Within r2SCAN ΔSCF, a Ga atom (with a share of the trapped electrons; neighbours O at 1.86, 1.94 and 1.95 Å; nearest metal Ga at 2.53 Å; 1.42 Å from the defect) at an O vacancy holding one H (charge -1; as H on metal; the missing O was bonded to 3 Ga; nearest metals Ga at 1.4 Å, Ga at 1.6 Å, Ga at 2.2 Å, Ga at 3.4 Å and Zn at 3.4 Å) in amorphous Ga-Zn mixed oxide with a molar Ga-to-Zn ratio of 2:1 (remark: not checked against measurements; a learned potential made the glass; metals trap two of the electrons, and in HSE06 such forms are almost never as stable as charge +1; without the cell's charged background, about 0.2 eV higher per unit of positive charge) is found to have a Ga 2p core-level binding energy shift relative to the Ga average in the defect-free film of -0.50 eV.

A Ga atom (with a share of the trapped electrons; neighbours O at 1.87, 1.88 and 1.95 Å; nearest metal Ga at 2.44 Å; 1.71 Å from the defect) at an O vacancy holding one H (charge -1; as H on metal; the missing O was bonded to 3 Ga; nearest metals Ga at 1.5 Å, Ga at 1.7 Å, Ga at 2.2 Å, Ga at 2.9 Å and Ga at 3.4 Å) in Ga2O3 with an amorphous structure was studied in r2SCAN ΔSCF (remark: not checked against measurements; a learned potential made the glass; metals trap two of the electrons, and in HSE06 such forms are almost never as stable as charge +1; includes a lasting rearrangement of the glass; without the cell's charged background, about 0.2 eV higher per unit of positive charge), where its Ga 2p core-level binding energy shift relative to the Ga average in the defect-free film equals -0.51 eV.

Within HSE06 ΔSCF on r2SCAN geometries, a Ga atom (neighbours O at 1.90, 1.90, 1.97 and 2.09 Å; H at 1.56 Å; nearest metal Ga at 2.92 Å; 1.56 Å from the defect) at interstitial H (charge -1; as H on metal; nearest metals Ga at 1.6 Å, Ga at 2.5 Å, Ga at 2.8 Å, Ga at 3.0 Å and Ga at 3.3 Å) in amorphous Ga-Zn oxide (Ga:Zn = 5:1) (remark: not checked against measurements; a learned potential made the glass; usually not the lowest form at this charge; without the cell's charged background, about 0.2 eV higher per unit of positive charge) is found to have a Ga 2p core-level binding energy shift relative to the Ga average in the defect-free film of -0.70 eV.

Within HSE06 ΔSCF on r2SCAN geometries, a Ga atom (neighbours O at 1.83, 1.96, 1.98 and 2.05 Å; H at 1.67 Å; nearest metal Zn at 2.99 Å; 1.67 Å from the defect) at an O vacancy holding one H (charge -1; as H on metal; the missing O was bonded to 3 Ga; nearest metals Ga at 1.8 Å, Ga at 2.0 Å, Ga at 2.3 Å, In at 2.8 Å and Ga at 2.9 Å) in amorphous phase of In-Ga-Zn-O with 1:4:1 cation stoichiometry (remark: not checked against measurements; a learned potential made the glass; metals trap two of the electrons, and in HSE06 such forms are almost never as stable as charge +1; includes a lasting rearrangement of the glass; without the cell's charged background, about 0.2 eV higher per unit of positive charge) is found to have a Ga 2p core-level binding energy shift relative to the Ga average in the defect-free film of 0.35 eV.